When monoclinic Cs2BaThS4 (cesium barium thorium sulfide) (P2/m) is calculated with r2SCANh, the computed widest gap in the density of states around E_F is 3.086 eV and the computed occupied-unoccupied gap is 3.086 eV.

When the (100) facet of tetragonal Rb2NiCl5 (rubidium nickel chloride) (I4mm) (d_slab = 17.6 Å) is calculated with r2SCAN+rVV10, the valence band maximum below the vacuum level is 6.82 eV.

We ran r2SCAN meta-GGA on the (010) surface of orthorhombic-I HfO2 (Pbca) (5.0 Å film) and found that its valence band maximum below the vacuum level is 7.49 eV.

When hexagonal intermetallic La3RhIn3Sn2 (P-62m) is calculated with rev-vdW-DF2 (remark: doubtful: it includes the strain energy of another functional's geometry), the formation energy is -0.69 eV per atom.